Crystal  Space group  System  Functional  Result
MgNi26Pd2In8Ga3N8  Pm  (001) surface  RPBE  adsorption energy of atomic oxygen at the GGA-RPBE level 0.92 eV; energy of adsorption of CO (GGA-RPBE) -1.03 eV; ΔE_O* − ΔE_CO* from RPBE 1.95 eV
PtNiCo  P2/m  (001) surface plane, slab: large  RPBE  adsorption energy of atomic oxygen at the GGA-RPBE level 1.37 eV
Zr₄GaP₂Te₄  Pmma  (100) surface plane  RPBE  adsorption energy of atomic oxygen at the GGA-RPBE level 1.55 eV
In₅LaSr₂As₆  P3m1  (11-20) surface plane  RPBE  adsorption energy of atomic oxygen at the GGA-RPBE level -0.19 eV; energy of adsorption of OH (GGA-RPBE) -1.00 eV; ΔE_O* − ΔE_OH* from RPBE 0.81 eV